Simulation summary

When tetragonal TiNi5As [P4/mmm] is calculated with DFT (r2SCAN), the atomic volume is 12.2 A^3/atom.
When trigonal SrNiOsO6 [P312] is calculated with r2SCAN+U, the atomic volume is 13.6 A^3/atom.